r²SCAN+rVV10 run on glassy CaMgSi2O6, one triplet O2 molecule, energetically preferred site in one glass model, centered 2.75 Å from the nearest atom of the unperturbed network, closest approach O–Mg at 2.72 Å, guest at rest (remark: a learned potential made the glass; the search can miss sites where the gas takes an electron or reacts) finished: Bader charge of the molecule = -0.06 e, share of the free molecule's spin that stays on it = 0.98, bond length in the molecule = 1.222 Å, largest displacement of an atom of the glass = 0.09 Å, strain energy of the glass = 0.01 eV